- AlMn4W in F-43m, no. 216, Fe(Mn) center, substitution level 1/16: PBEsol+DMFT largest persistent d-electron local moment in the paramagnet 0.615 μ_B, max. instantaneous d moment 2.049 μ_B
- TiNiAl3 in Cmcm: PBEsol+DMFT largest persistent d-electron local moment in the paramagnet 0.311 μ_B, max. instantaneous d moment 1.698 μ_B, ratio of the quasiparticle effective mass to the band mass 1.257
- AsCo2PSr(100) slab in I4mm, no. 107, 7.6 Å thick layer: PBEsol+DMFT largest persistent d-electron local moment in the paramagnet 0.327 μ_B, max. instantaneous d moment 1.399 μ_B, ratio of the quasiparticle effective mass to the band mass 1.422
- Ni2P3V(010) slab in Pmc21, no. 26, 8.6 Å thick layer: PBEsol+DMFT largest persistent d-electron local moment in the paramagnet 0.997 μ_B, max. instantaneous d moment 2.049 μ_B, ratio of the quasiparticle effective mass to the band mass 1.826
- CaMnNiP2 in I-4m2, no. 119, V(Mn)^{×} center, supercell size: 25 atoms: PBEsol+DMFT largest persistent d-electron local moment in the paramagnet 0.668 μ_B, max. instantaneous d moment 2.013 μ_B
- CaPRh(001) slab in P213, no. 198, 6.1 Å thick layer: PBEsol+DMFT largest persistent d-electron local moment in the paramagnet 0.072 μ_B, max. instantaneous d moment 1.131 μ_B, ratio of the quasiparticle effective mass to the band mass 1.056
- CrO6Pd2 in C2/m, no. 12, freestanding sheet, 1 layer thick: PBEsol+DMFT largest persistent d-electron local moment in the paramagnet 1.965 μ_B, max. instantaneous d moment 2.350 μ_B, ratio of the quasiparticle effective mass to the band mass 3.790
- Fe4Sn6Y, thin film exposing the (001) face, film thickness ~9 Å, plane indexed on the ordered lattice, Si replacing the outermost Sn atoms: PBEsol+DMFT largest persistent d-electron local moment in the paramagnet 1.191 μ_B, max. instantaneous d moment 2.031 μ_B, ratio of the quasiparticle effective mass to the band mass 2.650
- As8Hf2Ni3Zr2 in P-4m2, no. 115: PBEsol+DMFT largest persistent d-electron local moment in the paramagnet 0.047 μ_B, max. instantaneous d moment 0.970 μ_B
- Mn2NRuZn in P4/mmm, no. 123, Co(Zn) center, substitution level 1/8: PBEsol+DMFT largest persistent d-electron local moment in the paramagnet 2.405 μ_B, max. instantaneous d moment 2.889 μ_B
- CrF6La in Fm-3m, no. 225: PBEsol+DMFT largest persistent d-electron local moment in the paramagnet 2.931 μ_B, max. instantaneous d moment 3.015 μ_B
- TiCrCo2 in P4/mmm, neutral Cr-on-Ti antisite, 32-atom cell: PBEsol+DMFT largest persistent d-electron local moment in the paramagnet 3.074 μ_B, max. instantaneous d moment 3.434 μ_B
- langasite Ba3Fe3O14Si2Ta, V(Ba)^{×} center, supercell size: 46 atoms: PBEsol+DMFT (remark: not the ground state) largest persistent d-electron local moment in the paramagnet 4.670 μ_B, max. instantaneous d moment 4.700 μ_B
- Fe5Sb4 in I4/m, no. 87, V(Sb)^{×} center, supercell size: 27 atoms: PBEsol+DMFT largest persistent d-electron local moment in the paramagnet 2.010 μ_B, max. instantaneous d moment 2.443 μ_B
- Y3Mn3S8 in R-3m, neutral S-on-Mn antisite (6-fold site), 28-atom cell: PBEsol+DMFT (remark: not the ground state) largest persistent d-electron local moment in the paramagnet 4.491 μ_B, max. instantaneous d moment 4.539 μ_B
- MnSb2S4 in P-1, Br substituting for S (site 2 of 4), 1 in 16: PBEsol+DMFT (remark: not the ground state) largest persistent d-electron local moment in the paramagnet 4.794 μ_B, max. instantaneous d moment 4.816 μ_B